Calculated properties

r²SCAN run on MoTa6 (C2/m) finished: permittivity at 633 nm (ε1) = -1.2, permittivity at 633 nm (ε2) = 14
r²SCAN run on In6YCa5 (Immm) finished: permittivity at 633 nm (ε1) = -6.5, permittivity at 633 nm (ε2) = 20
r2SCAN+rVV10 run on Bi3PtPd4Ba2 (P-4m2) finished: permittivity at 633 nm (ε1) = -1.9, permittivity at 633 nm (ε2) = 14
r2SCAN+rVV10 run on La8PSe4S3 (R-3m) finished: permittivity at 633 nm (ε1) = -1.1, permittivity at 633 nm (ε2) = 1.9